Simulation summary

formula; symmetry; case; method; remark; result
OH-terminated α-cristobalite SiO2(101) with 4.9 single Si-OH groups per nm²; -; "band of the torsion of OH bonded to Mo (the lower in wavenumber of 2 such; one mode per cell) at the reacting site after the step O-MoCl3(OH)* + H2O → O-MoCl2(OH)2* + HCl (earlier: MoCl5 binds at O-H and loses Cl as HCl, then H2O replaces the grafted group's Cl with OH, releasing HCl), computational cell 1.6 nm² in area"; r2SCAN+rVV10; "not checked against measurements; the product may have lower forms"; IIR per cell (E ⊥ surface) 47 km/mol
amorphous Ga-Zn oxide (Ga:Zn = 1:2); -; "Zn atom (bonded to 4 O; 2.72 Å from the defect) at an O vacancy holding two H (charge +2; as one H on metal and a hydroxyl; the missing O was bonded to 2 Ga and 1 Zn; nearest metals Ga at 1.9 Å, Ga at 1.9 Å, Ga at 2.9 Å, Zn at 3.0 Å and Zn at 3.3 Å)"; LAK on r2SCAN geometries; "such values missed their lab check; a learned potential made the glass"; ⁶⁷Zn quadrupole coupling C_Q (eQV_zz/h) 17.3 MHz
ordered Hf0.5Zr0.5O2; Pc; Mg-for-Hf substitution neighboring a Sr-for-Hf substitution, chemically ordered alloy, most stable configuration at every charge state; DFT (r2SCAN); not checked against measurements; "relaxation volume of the defect with charge 0 12.1 Å3; dE_f/dε for biaxial strain in the (001) plane, tension positive, q = 0 -70 meV/%; slope of defect formation energy vs. axial tensile strain, uniaxial stress in the [100] direction, q = 0 -8 meV/%"
In-Ga-Zn oxide (amorphous, 5:1:6 metal atomic ratio); -; hydroxyl's O at interstitial H (charge +1); r2SCAN with half a core hole; "such values missed their lab check; a learned potential made the glass; some sites aren't minima in HSE06; some sites include a lasting rearrangement of the glass"; "⟨E_onset⟩ of the O K edge (mean of 30 sites, σ_abs = 0.25 Mb, broadening 1 eV, aligned to exp. ZnO peak) 533.30 eV; minimum O K-edge absorption onset over 30 sites (cross-section threshold 0.25 Mb, 1 eV broadening, calibrated to the measured ZnO peak) 532.36 eV; O K-edge XANES onset energy (maximum across 30 sites, 0.25 Mb cross-section criterion, 1 eV broadening, energy scale aligned with the measured ZnO peak) 534.36 eV; 1σ scatter of the O K-edge XAS onset over 30 sites 0.48 eV; O K-edge XANES onset at 0.25 Mb (mean of the 11 sites with 2 In and 1 Zn nearest neighbours, broadened by 1 eV, energy scale aligned to the measured ZnO peak) 533.23 eV; 7-site average of the K-shell photoabsorption threshold Eth of O in 3-fold In coordination (0.25 Mb crossing, 1 eV smearing, calibrated to the experimental ZnO peak position) 533.20 eV"
an O vacancy in amorphous In-Sn oxide (In:Sn = 9:1); -; mean over sites; r2SCAN + transition-state theory; "a learned potential made the glass; not checked against measurements; leaves out hops that are too fast for the theory, which lowers the mean"; "order of magnitude (log10) of the per-second rate of the vacancy's lowest-barrier move at 100 °C, charge state +2 5.0; order of magnitude (log10) of the per-second rate of the vacancy's lowest-barrier move at 250 °C, charge state +2 7.3; order of magnitude (log10) of the per-second rate of the vacancy's lowest-barrier move at 400 °C, charge state +2 8.6"
clean Au(111) single-crystal surface; -; ordered monolayer of the phosphonic acid C10H6F17O3P (R-PO(OH)2 → RPO3* + H2, R = 1H,1H,2H,2H-perfluorodecyl); optB88-vdW on rev-vdW-DF2 geometries; "not checked against measurements; without the herringbone reconstruction; a small difference, which magnifies errors"; "incremental reaction energy per added molecule (2.29 → 2.75 nm⁻², negative if exothermic) -0.6 eV; incremental reaction energy per added molecule (2.75 → 3.43 nm⁻², negative if exothermic) -0.1 eV"
amorphous InGaZnO4; -; O atom (of those within 4 Å) whose 1s level changes most at an O vacancy (charge +2); r2SCAN with a full core hole; "such values missed their lab check; a learned potential made the glass; some sites include a lasting rearrangement of the glass"; "shift of the O K-edge absorption threshold with respect to the same atom in the absence of the defect, maximum across 71 sites 1.02 eV; site-to-site variation in the shift of the oxygen K-edge onset (1σ, 71 sites) 0.37 eV; mean change in the oxygen K-edge X-ray absorption onset energy of the same atom on introducing the defect (5 sites coordinated to 2 In and 1 Ga) -0.47 eV; shift of the O K-edge absorption onset relative to the same atom without the defect, mean over the 3 sites bonded to 3 In -0.09 eV"
O at an interstitial site in amorphous In-Ga oxide (In:Ga = 1:5 at. ratio); -; site-averaged; r2SCAN + transition-state theory; "a learned potential made the glass; not checked against measurements; a lower hop is often missed"; "log10 Γ for the lowest-barrier hop of the extra oxide ion, Γ in s⁻¹, q = -2, 100 °C 2.0; log10 Γ for the lowest-barrier hop of the extra oxide ion, Γ in s⁻¹, q = -2, 250 °C 5.2; log10 Γ for the lowest-barrier hop of the extra oxide ion, Γ in s⁻¹, q = -2, 400 °C 7.0"
pristine Si-N bond near the interface of nitrided SiO2 on the Si(001) substrate; -; 1.5 Å into the amorphous SiO2 from interface 1, total charge 0, reaction: Si-N + HCl → Si-Cl + H-N; RPBE; "one path at one site in one model; may include a change elsewhere in the stack; not checked against measurements"; "Ea,fwd 2.76 eV; activation energy of the reverse reaction 2.08 eV; ΔE = E_final − E_initial 0.68 eV"
Ta(CH3)3Cl2* + H* → Ta(CH3)3Cl* + HCl* on Al-terminated Al3Ta(110) with a H precoverage of 17.2 per nm²; -; slab area 1.4 × 10⁻¹⁴ cm² per cell; harmonic transition-state theory on r2SCAN+rVV10//rev-vdW-DF2; "the same calculation in rev-vdW-DF2 missed its lab check on clean surfaces' barriers; the surface itself rearranges; the layer rearranges into a higher form than its reference, and a lower one may exist; the barrier may be too high, as the path starts above the reactants' lowest state; the search may have missed a lower arrangement of the layer; may include a further rebuilding of the surface; the path's real top is probably higher; a lower path may have been missed; only an estimate, as no saddle converged; may be too fast, as any rise to the separated fragments isn't counted"; "log10 of the forward rate constant in s⁻¹ at 200 °C, per site at unit coverages -23.7; log10 of the forward rate constant in s⁻¹ at 300 °C, per site at unit coverages -16.9; log10 of the forward rate constant in s⁻¹ at 400 °C, per site at unit coverages -12.1"
(Si, Sn)-codoped t-ZrO2 (P42/nmc) with dopants on 3.12% and 3.12% of cation sites, respectively; -; fully relaxed, single Zr30SiSnO64 SQS; hybrid DFT (HSE06); not checked against measurements; orientationally averaged ε∞ 4.66
H at an interstitial site in amorphous Ga-Zn oxide (Ga:Zn = 2:1 at. ratio); -; sample #7, 168 atoms; HISS + transition-state theory with r2SCAN prefactors; "a learned potential made the glass; the activation energy is too high, to judge by measurements"; "log D (base 10, D in cm²/s) for the +1 charge state at 100 °C -16.7; log D (base 10, D in cm²/s) for the +1 charge state at 200 °C -13.7; log D (base 10, D in cm²/s) for the +1 charge state at 300 °C -11.8; log D (base 10, D in cm²/s) for the +1 charge state at 400 °C -10.4"
the transition state of the gas-phase ligand exchange Mo(CH2CHCH2)Cp(CO)2 + TiCl4 → MoCpCl(CO)2 + Ti(CH2CHCH2)Cl3; -; singlet path, step 2 of 2; ωB97X-D3(BJ); -; "r(Mo–C) of the scissile bond 3.43 angstrom; Mayer bond order (MBO) of the Mo–C bond cleaved during the reaction 0.11; r(Ti–Cl) of the scissile bond 2.59 angstrom; Mayer bond order (MBO) of the Ti–Cl bond cleaved during the reaction 0.46; molybdenum–chlorine distance for the bond that the reaction forms 2.45 angstrom; Mayer bond order (MBO) of the Mo–Cl bond created during the reaction 0.64"
zincblende AlAs; -; S-for-As substitution, charge +1, atom: As with 4 Al at 2.44 to 2.48 Å, 4.0 Å from the defect; HSE06 ΔSCF on r2SCAN geometries; "such values missed their lab check; one k-point can split like atoms by about 0.3 eV"; As 3d binding energy shift with respect to the pristine bulk 0.37 eV
tetragonal (P42/nmc) Hf0.5Zr0.5O2 with Sc on 9.38% of the cation sites and P on 9.38% of the cation sites; -; stress-free, one quasi-random Hf13Zr13Sc3P3O64 cell; HSE06 on r2SCAN+rVV10 geometries; "not checked against measurements; the tetragonal cell is distorted, and is tetragonal only on average"; computed VBM–CBM gap (counting any defect levels) 5.68 eV
h-BN; -; Mg-for-B substitution neighboring N on the B site, at the measured lattice, charge +2, spin 1/2, about C1 symmetry, nucleus: N with 2 B at 1.39 to 1.42 Å and 1 Mg at 1.94 Å, 2.66 Å from the atom with the most spin; PBEsol on HSE06 geometries; -; "isotropic hyperfine parameter A_iso of ¹⁴N 32.3 MHz; dipolar hyperfine coupling T of ¹⁴N (A∥ = A_iso + 2T) 10.8 MHz; e²Qq/h (¹⁴N) -1.44 MHz; spin-up minus spin-down electron count in the atom's Voronoi cell 0.215 electrons"
hydroxylated bixbyite In2O3(111) with 3.4 bridging OH/nm²; -; "reaction (O)2InMe* + H2O → (O)2In(OH)* + CH4 (co-reactant's ligand exchange; following O-H* + InMe3 → O-InMe2* + CH4 and then O-H* + O-InMe2* → (O)2InMe* + CH4; the grafted In is bonded to three O of the surface), slab model with a 1.78 nm² lateral cell"; RPBE//r2SCAN+rVV10; not checked against measurements; "E_ads before reaction (negative = bound) -0.20 eV; reaction energy after desorption of the gaseous product, relative to the separated reactants -0.24 eV; E_rxn with the gaseous product still adsorbed, relative to the separated reactants -0.07 eV; desorption energy E_des (gaseous product) -0.17 eV"
gas-phase dissociation NbO(OH)(OiPr)2⁻ → NbO(OH)(OiPr)⁻ + OiPr; -; -; ωB97M-V//ωB97X-D3(BJ); not checked against measurements; energy change on dissociation at 0 K 3.81 eV
NbBr5* on NbSi2(10-12) (Si-terminated) with 9.8 H per nm² pre-adsorbed; -; slab area 1.53 × 10⁻¹⁴ cm² per cell; r2SCAN+rVV10//rev-vdW-DF2; "the same calculation in rev-vdW-DF2 missed its lab check on clean surfaces; the surface itself rearranges; the layer rearranges into a higher form than its reference, and a lower one may exist; it may split as it lands"; chemisorption or physisorption energy (negative if bound) -1.50 eV
reaction MoCp(CO)2(NO)* → Mo(CO)2(NO)* + (Cp)* on Mo(110) precovered with 9.1 CO per nm²; -; slab area 1.75 × 10⁻¹⁴ cm² per cell; rev-vdW-DF2; "this method missed its lab check on clean surfaces' barriers; a lower path may have been missed; any barrier to entering the layer is left out; only an estimate, as no saddle converged"; apparent activation barrier, referenced to the gas-phase reactant -0.35 eV
C2H2(a) → 2 CH(a) over Rh(100); -; -; rev-vdW-DF2; -; "C–C distance at the transition state (breaking bond) 1.89 angstrom; magnitude of the imaginary vibrational wavenumber at the saddle point, slab kept rigid 399 cm⁻¹; Bader charge on the adsorbate in the transition state (net) -0.51 e; zero-point vibrational energy correction to the forward reaction barrier -0.07 eV"
TaN; P-6m2; Ca migration by the vacancy mechanism, on Ta's site, paired with a vacancy of Ta, rich limits set by the pure elements or spontaneous vacancies, ignoring other compounds; optB86b-vdW on r2SCAN geometries; "the same calculation in r2SCAN missed its lab check; a structure wasn't relaxed in its final electronic state; diffusion in real samples may be far faster"; "activation energy for diffusion including vacancy formation in the tantalum-rich limit 6.61 eV; activation energy for diffusion including vacancy formation in the nitrogen-rich limit 3.94 eV"
diamond(111) fully capped with H (one H per top C, 1.0 ML); -; etch step (*C)3CH + HCl(g) → (*C)3CCl + H2(g) (HCl replacing H), simulation box with 0.88 nm² in-plane area; RPBE//r2SCAN+rVV10; not checked against measurements; "adsorption energy E_ads before reaction (negative = exothermic) 0.04 eV; relative energy of the separated products (separated reactants = 0) 0.99 eV; energy of reaction from infinitely separated reactants to surface-bound products prior to desorption 1.01 eV; desorption energy E_des of the volatile product -0.02 eV"
In-Ga-Zn oxide (amorphous, 2:1:2 metal atomic ratio); -; Zn atom (bonded to 4 O at 1.92 to 2.13 Å), pristine structure from quench run 7; DFT (r2SCAN); "such values missed their lab check; a learned potential made the glass"; "⁶⁷Zn quadrupole coupling C_Q (eQV_zz/h) 26.8 MHz; quadrupole asymmetry parameter η 0.42"